HfSi₂C₃ (Imm2) was studied in PBEsol, where its lowest optical phonon at the zone centre (negative if imaginary) equals 155.6 cm⁻¹.